formula	system	method	remark	result
bare α-Al2O3(0001)	C atom (in C4H12NSi; bonded to 3 H and Si; C-Si 1.84 Å) of the adsorbed product of the step SiMe2(NMe2)2 → SiMe2(NMe2)* + NMe2*, coverage 0.73 per nm²	HSE06 ΔSCF on r2SCAN+rVV10 geometries	not checked against measurements; the product may have lower forms	C 1s binding energy shift relative to C bonded to 3 H and one Si in gas-phase SiMe2(NMe2)2 -1.01 eV
adsorbate-free W (110) facet	C atom (bonded to 3 C and Ru) of intact adsorbed Ru(EtCp)2, coverage 0.88 per nm²	RPBE ΔSCF on r2SCAN+rVV10 geometries	not checked against measurements; partly dissociated, with a bond stretched by over 18%	core-level C 1s binding-energy shift (relative to C bonded to 3 C and Ru in gaseous Ru(EtCp)2, after adding the adsorbate-free surface's work function) -0.56 eV
bare NiSi(010), in the setting Pnma, whose b is the shortest axis	C atom (bonded to H, N and C) of intact adsorbed pyridine, coverage 0.89 per nm²	RPBE ΔSCF on r2SCAN+rVV10 geometries	not checked against measurements; the thin slab distorts; the surface is metastable, as it has a lower form	core-level C 1s binding-energy shift (relative to C bonded to H, N and C in gaseous pyridine, after adding the adsorbate-free surface's work function) -1.71 eV
adsorbate-free Mo (110) facet	C atom (bonded to 3 H and C; one of 2 alike) of intact adsorbed Ru(EtCp)2, coverage 0.89 per nm²	PBEsol ΔSCF on r2SCAN+rVV10 geometries	not checked against measurements; partly dissociated, with a bond stretched by over 18%	core-level C 1s binding-energy shift (relative to C bonded to 3 H and C in gaseous Ru(EtCp)2, after adding the adsorbate-free surface's work function) -0.97 eV
bare RuAl (110) substrate	C atom (bonded to 2 H, O and C; one of 4 alike) of intact adsorbed Si(OEt)4, coverage 1.00 per nm²	RPBE ΔSCF on r2SCAN+rVV10 geometries	not checked against measurements; at best metastable, as a reacted form is lower	core-level C 1s binding-energy shift (relative to C bonded to 2 H, O and C in gaseous Si(OEt)4, after adding the adsorbate-free surface's work function) -1.22 eV
Si(100)-(2×1) with two H atoms per dimer, one at each end	C atom (in CH3; bonded to 3 H, and to Si of the surface; one of 2 alike) of reacted InMe3 (split into CH3In (on Si) and 2 × CH3 (on Si)), coverage 0.85 per nm²	r2SCAN ΔSCF on r2SCAN+rVV10 geometries	not checked against measurements; other products may be lower	C 1s XPS chemical shift vs. gas-phase In(CH3)3 (C bonded to 3 H and In) -0.42 eV; initial-state part of the C 1s shift (relative to C bonded to 3 H and In in gaseous InMe3) 0.80 eV; final-state (screening) part of the C 1s shift (relative to C bonded to 3 H and In in gaseous InMe3) -1.22 eV
hydroxylated α-cristobalite SiO2(101) (single silanols, 4.9 OH/nm²)	C atom (in C12H30HfN3; bonded to 2 H, N and C; one of 6 alike) of the adsorbed product of the step O-H* + Hf(NEt2)4 → O-Hf(NEt2)3* + HNEt2, coverage 0.61 per nm²	r2SCAN ΔSCF on r2SCAN+rVV10 geometries	not checked against measurements; the product may have lower forms	core-level C 1s binding-energy shift (relative to C bonded to 2 H, N and C in gaseous Hf(NEt2)4) -0.09 eV; initial-state part of the C 1s shift (relative to C bonded to 2 H, N and C in gaseous Hf(NEt2)4) 0.47 eV; final-state (screening) part of the C 1s shift (relative to C bonded to 2 H, N and C in gaseous Hf(NEt2)4) -0.56 eV
bare Cu(111)	C atom (bonded to 3 H and N; one of 2 alike) of intact adsorbed SiMe3(NMe2), coverage 1.14 per nm²	PBEsol ΔSCF on r2SCAN+rVV10 geometries	not checked against measurements	C 1s core-electron binding energy shift (ΔCEBE) from C with 3 H and one N as bonded neighbours in an isolated DMATMS molecule, adsorbate-free work function added -0.78 eV
4H-SiC	H interstitial next to Ge replacing Si, 4H polytype, charge +1, on the Si site with 4 C at 1.89 to 1.90 Å, atom: C with 1 H at 1.11 Å, 3 Si at 1.93 to 2.03 Å and 1 Ge at 2.04 Å, 1.1 Å from the defect	PBEsol ΔSCF on r2SCAN geometries	such values missed their lab check; it made C-H's shift too negative	C 1s core-level shift relative to the same site in the perfect crystal 1.38 eV; ΔEB(C 1s) relative to the perfect-crystal C site average 1.41 eV
bare β-Ga2O3(010)	C atom (in C5H7O2; bonded to H and 2 C) of reacted acetylacetone (enol) (split into C5H7O2 (on Ga) and H (on O)), coverage 0.73 per nm²	r2SCAN ΔSCF on r2SCAN+rVV10 geometries	not checked against measurements; the surface is metastable, as it has a lower form; other products may be lower	C 1s binding energy shift relative to C bonded to H and 2 C in gas-phase acetylacetone 0.49 eV; initial-state part of the C 1s shift (relative to C bonded to H and 2 C in gaseous Hacac) 1.56 eV; final-state (screening) part of the C 1s shift (relative to C bonded to H and 2 C in gaseous Hacac) -1.07 eV
SiO2 on the polar planes of SiC (4H polytype, model 4)	C atom (bonded to 1 C at 1.57 Å and 3 Si at 1.94 to 1.95 Å; 1.7 Å from the defect's centre; 3.2 Å into the 4H-SiC from the interface at the C face (000-1) of 4H-SiC) at a Si vacancy (charge +1; spin moment 1 μB; 3.9 Å into the 4H-SiC from the interface at the C face (000-1) of 4H-SiC) in a stack	HSE06 ΔSCF	atoms' shifts narrowly missed their lab check; one small model of the interface; the mean of any spin-split line; atoms move off their sites	change in the same atom's C 1s binding energy on introducing the defect 1.07 eV
bare, unpassivated (001) surface of the C54 polymorph of TiSi2	C atom (bonded to H and 2 C, and to Ti of the surface) of intact adsorbed HfCp(NMe2)3, coverage 0.64 per nm²	r2SCAN ΔSCF on r2SCAN+rVV10 geometries	not checked against measurements; the thin slab distorts; the surface is metastable, as it has a lower form; partly dissociated, with a bond stretched by over 18%	core-level C 1s binding-energy shift (relative to C bonded to H, 2 C and Hf in gaseous HfCp(NMe2)3, after adding the adsorbate-free surface's work function) -1.92 eV; initial-state part of the C 1s shift (relative to C bonded to H, 2 C and Hf in gaseous HfCp(NMe2)3, after adding the adsorbate-free surface's work function) 0.06 eV; final-state (screening) part of the C 1s shift (relative to C bonded to H, 2 C and Hf in gaseous HfCp(NMe2)3, after adding the adsorbate-free surface's work function) -1.98 eV